{"compound": "rutile NbO2", "space_group": "P4_2/mnm", "method": "r2SCAN meta-GGA", "centroid of the occupied O p-projected density of states [eV]": -5.69}
{"compound": "defect pyrochlore PbReO3", "method": "r2SCAN meta-GGA", "centroid of the occupied O p-projected density of states [eV]": -5.40}